First-principles data

compound & case & theory & remark & result \\
\hline
bare Mo(110) substrate & ordered monolayer of the phosphonic acid C11H25O3P (R-PO(OH)2 → RPO3H* + ½ H2, R = undecyl), 4.09 molecules per square nanometre, with 2 in the computational cell & optB88-vdW on rev-vdW-DF2 geometries & not checked against measurements & reaction energy per molecule (from the uncoated surface and the gas, negative if favourable) -4.03 eV \\
bare Cu(111) & ordered monolayer of the thiol C18H38S (R-SH → RS* + ½ H2, R = octadecyl), 4.55 molecules per nm², 1 per cell & rev-vdW-DF2 & not checked against measurements; without the metal adatoms that real thiolates bind & reaction energy per molecule (from the uncoated surface and the gas, negative if favourable) -2.57 eV; reaction energy per area (from the uncoated surface and the gas, negative if favourable) -11.7 eV/nm² \\